Hg7Pd3 (space group No. 11) by r2SCAN → bulk modulus 68 GPa
ZnCuPS4 (space group No. 82) by r2SCAN → bulk modulus 51 GPa